DFT results

r2SCAN meta-GGA gives orthorhombic CuZnGeO4 (Pccm) a net moment of 0.00 μB per atom.
r²SCAN+U fit to orders, mean field predicts that monoclinic La4Fe3O12 (C2) (transition: Curie) has a mean-field Curie temperature by the fit to orders of 203 K.
HSE06 hybrid DFT gives CaMn2F6 (I4/mmm) a narrowing of the HSE06 gap on aligning the spins of 0.51 eV and a HSE06 gap with parallel spins of 5.30 eV.
r2SCAN meta-GGA gives ScNp2O6 (Immm) a net moment of 0.56 μB per atom.
r2SCAN meta-GGA predicts that NaPt2Au3 (P6/mmm) has an energy of formation of -0.07 eV per atom.
r2SCAN meta-GGA predicts that YAu2 (I4/mmm) has a calculated band gap of 0.00 eV.
HSE06 hybrid DFT gives Er2O2(SO4) (I-42m) (remark: 4f levels left out) a calculated band gap of 7.26 eV.
r2SCAN meta-GGA gives ZrNi3Be2 (P-62m) a density of 6.77 g/cm³, an energy above competing phases of 90 meV/atom, a cohesive energy of 4.91 eV/atom and a states at Fermi level of 0.58 per eV per atom.